Calculated properties

Calculations on Zn-site-doped ZnO (P63mc, [Zr]/([Zr]+[Zn]) = 2.78%, N_Zr = 1.2×10²¹ cm⁻³) (periodic doping, neutral charge state, lattice vectors held at pristine r2SCAN values, 3m symmetry at the dopant) with r²SCAN (remark: not checked against measurements) yield an average first-shell distance around zirconium of 1.983 Å, a min. NN distance of Zr of 1.980 Å, a largest distance from Zr to a nearest neighbor of 1.991 Å, an off-centre displacement of zirconium of 0.08 Å and an avg. NN bond length of the replaced host atom (undoped) of 1.973 Å.